DFT results

| formula | system | functional | remark | 0 K thermochemical threshold energy [eV] |
|---|---|---|---|---|
| gas-phase dissociative ionization e⁻ + CoH(iPr-amd) → Co(iPr-amd)⁺ + H + 2 e⁻ | iPr-amd: N,N'-diisopropylacetamidinato | ωB97M-V//ωB97X-D3(BJ) | not checked against measurements | 8.95 |